First-principles data

With r2SCAN meta-GGA, we obtain for an O atom (bonded to 1 In, 1 Ga and 1 Zn; 3.71 Å from the defect) at an O vacancy holding one H (charge +1; as H on metal; the missing O was bonded to 2 Ga and 1 Zn; nearest metals Ga at 1.8 Å, Zn at 2.2 Å, Ga at 2.9 Å, Zn at 3.1 Å and Zn at 3.2 Å) in amorphous InGaZnO_x (In/Ga/Zn molar ratio 1/1/2) (remark: not checked against measurements; a learned potential made the glass; includes a lasting rearrangement of the glass; without the cell's charged background, about 0.2 eV higher per unit of positive charge; with the core hole its sign may differ) an initial-state O 1s binding-energy shift (relative to its element's mean in the defect-free film) of 0.07 eV and an initial-state O 1s binding-energy shift (relative to the same atom without the defect) of 0.34 eV.